Task: estimate the r2SCAN result for orthorhombic Ta-Pt compound TaPt (space group Cmcm) (+3% biaxial strain in the (010) plane).
Answer: lowest zone-centre optic mode frequency (negative when imaginary) 74.59 1/cm

Task: estimate the rVV10 result for rhombohedral vanadium ditelluride (space group R3m).
Answer: lowest zone-centre optic mode frequency (negative when imaginary) 86.15 1/cm